Li2EuTa2O7 (I4/mmm) was studied in DFT (r2SCAN), where its mass density equals 7.50 g/cc, its decomposition energy ΔEd (compound minus competing phases) equals 7 meV per atom, its atomisation energy per atom equals 6.47 eV atom⁻¹ and its density of states at the Fermi energy equals 0.22 per eV per atom.